Simulation summary

Compound & Space group & System & Functional & Average DOS within approximately ±0.4 eV of the Fermi level [states/eV per atom] \\
\hline
Si4Ge3C & P-43m & neutral C vacancy, 32-atom cell & DFT (LDA) & 0.224 \\
TiHf$_4$S$_2$Se$_8$ & P3m1 & neutral Se-site vacancy (site 3 of 8), cell size N$_{atoms}$ = 45 & r2SCAN+D3(BJ)-ATM & 0.210 \\
TaInSe2 & P-6m2 & Ga substituting for In, 25% Ga & r2SCAN+rVV10 & 0.366 \\
AuPt & R$\bar{3}$m & - & DFT-PBEsol & 0.632 \\